zinc-blende GeSi (F-43m)
functional: r2SCAN with independent particles and HSE06's gap, where absorption reaches 1 per μm
remark: by direct transitions alone, 1.87 eV above the indirect gap
photon energy at which absorption reaches 1 per μm: 2.93 eV

Tl2In2Ga2Te9 (P-4), temperature: 600, bands: hse06, carriers: electrons, doping: 19
functional: phonons at Γ and the response to a field (r2SCAN+rVV10)
static permittivity, as AMSET was given it: 27.2
polar phonon's effective energy: 11 meV